Computed values

Crystal & Space group & Case & Theory & Result & measured \\
\hline
BiSbSe2Te & - & 2D sheet & GGA-PBEsol & a 4.124 Å; lattice constant b 7.157 Å; z_max − z_min of the atomic positions 7.223 Å & - \\
ZB AsGa & - & - & GGA-PBE & a 5.748 Å; density 5.060 g/cm3; mean nearest-neighbour distance 2.489 Å; closest atom–atom distance 2.489 Å & a = 5.653 Å (zincblende, 300 K), density 5.31 g/cm³ (cubic, 298 K) \\
CoFe2Pd & P4/mmm, tetragonal & - & GGA-PBEsol & a 2.691 Å; cell length c 6.688 Å & - \\
In4SSe3 & P3m1, trigonal & - & PBE+D3(BJ) & a 3.982 Å; cell length c 16.56 Å & - \\
AlN2Sc & R3m, rhombohedral & - & r²SCAN & a 3.259 Å; cell length c 16.25 Å; density 3.331 g/cm3; mean nearest-neighbour distance 1.948 Å; closest atom–atom distance 1.888 Å & - \\
S5Se5Sn4V & Cm, monoclinic & Cl_S defect (site 5 of 5), 10% Cl & PBE+D3(BJ) & a 22.63 Å; lattice constant b 3.707 Å; cell length c 8.753 Å; mean dopant–neighbour distance over the 3 closest atoms 2.710 Å; volumetric strain based on volume per atom 1.253 % & - \\
Hf2CN & P2/m & - & r²SCAN & a 5.600 Å; lattice constant b 3.238 Å; cell length c 7.922 Å & - \\
4H-SZn & - & - & GGA-PBEsol & a 3.785 Å; cell length c 12.39 Å; density 4.210 g/cm3; mean nearest-neighbour distance 2.319 Å; closest atom–atom distance 2.318 Å & a = 3.814, c = 12.46 Å (4H); SZn (wurtzite, P63mc): density 4088 kg/m³ (298 K) \\
Ge2PdPt & Pmn21, orthorhombic & - & GGA-PBE & a 3.694 Å; lattice constant b 5.815 Å; cell length c 6.235 Å; density 11.08 g/cm3; mean nearest-neighbour distance 2.514 Å; closest atom–atom distance 2.507 Å & - \\
Ge2SeTe & Cm, monoclinic & - & r²SCAN & a 7.650 Å; lattice constant b 4.063 Å; cell length c 6.991 Å; density 5.659 g/cm3; mean nearest-neighbour distance 2.667 Å; conventional unit-cell parameter β 108.2 deg & - \\
SnSi7C4Ge4 & P3m1 & - & GGA-PBEsol & a 3.529 Å; cell length c 23.71 Å & - \\
MgO4Zn3 & R-3m, rhombohedral & F_O defect (next to 6 Zn), 1 in 16 & GGA-PBE & a 3.073 Å; cell length c 30.09 Å; mean dopant–neighbour distance over the 6 closest atoms 2.282 Å; volumetric strain based on volume per atom 2.373 % & - \\